Calculated properties

[DFT-r2SCAN] polar Pca2₁ phase of Hf₀.₅Zr₀.₅O₂ with 12.5 cat.% Al and 6.25 cat.% Mo, fully relaxed, one Hf₁₃Zr₁₃Al₄Mo₂O₆₄ special quasirandom structure (SQS), single-domain, x_1 along the long axis and x_3 along P, with P referenced to fluorite (remark: not checked against measurements): piezoelectric constant d33,f of a clamped film (along c) = -7.67 pm/V
[ωB97X-D3(BJ)] gaseous Cr(CO)4(OH2)⁻, doublet, anion of: aquatetracarbonylchromium: shortest Cr-C distance (center to ligand) = 1.804 Å, longest Cr-C distance (center to ligand) = 1.875 Å, Cr-O distance (center to ligand) = 2.331 Å, smallest C-Cr-C angle = 86 degrees, largest C-Cr-C angle = 158 degrees, smallest C-Cr-O angle = 93 degrees
[DFT-r2SCAN] amorphous indium zinc oxide with an atomic In:Zn ratio of 5:1, O atom (bonded to 3 In; 3.75 Å from the defect) at an O vacancy (charge 0; the missing O was bonded to 2 In and 2 Zn; nearest metals In at 1.6 Å, Zn at 1.9 Å, In at 2.2 Å, Zn at 2.7 Å and In at 3.8 Å) (remark: such values missed their lab check; a learned potential made the glass; it may ionize in a larger cell): quadrupole coupling C_Q of ¹⁷O = 3.00 MHz, field-gradient asymmetry η = 0.78
[r²SCAN+rVV10] clean (100) surface of MgO following HBr adsorption to a coverage of 8.5 molecules/nm², 1.41 nm^2 surface supercell (remark: a rebuilt layer, which a real surface needn't reach): shift of the vacuum level from the unmodified surface (against the potential deep in the slab) = 2.12 eV
[DFT-r2SCAN] boundary diffusion of Ni in hcp Ru along the (112̄4)[11̄00] symmetric tilt boundary (remark: this method missed its lab check): activation energy including any defect formation (along [1-100]) = 2.48 eV, activation energy including any defect formation (along [22-4-3]) = 2.16 eV, activation energy in the easiest direction minus the bulk's = -2.66 eV, activation energy in the easiest direction minus the bulk's, plus the segregation energy = -3.02 eV
[r²SCAN+rVV10] hydroxylated (001) surface of anatase TiO₂ with 4.7 terminal OH groups per nm², surface O atom (bonded to H and Ti, and to Hf of the adsorbate; 0.5 Å above the adsorbate-free surface's top heavy atom) beside intact adsorbed HfCl4, adsorbed at a surface density of 0.78 × 10¹⁴ per cm² (remark: the real surface's full reconstruction is left out): bond length O-H = 0.96 Å, bond length O-Ti = 2.03 Å, bond length O-Hf (to the adsorbate) = 2.08 Å
[r²SCAN+rVV10] 4H-SiC(0001̄):H (1 ML H on the top C layer) after substitution of 6.1 H nm⁻² by I, reaction H(surface) + HI(g) → I(surface) + H2(g), 0.98 nm^2 surface supercell (remark: this method missed its lab check on metals; on the hexagonally stacked one of this polytype's two terraces): mean reaction energy (from zero up to this coverage) = 0.77 eV, mean reaction energy (from 3.1 per nm² up to this coverage) = 1.26 eV
[transition-state theory on PBEsol with r²SCAN+rVV10's prefactor] isolated Cu adatom at a close-packed step edge of Au(100) (remark: the same calculation in r2SCAN+rVV10 missed its lab check on barriers): rate per path of hopping along the step's foot (25 °C) = 450 s⁻¹, rate per path of hopping along the step's foot (100 °C) = 47000 s⁻¹, rate per path of hopping along the step's foot (250 °C) = 9.3e+06 s⁻¹, rate per path of hopping along the step's foot (400 °C) = 1.7e+08 s⁻¹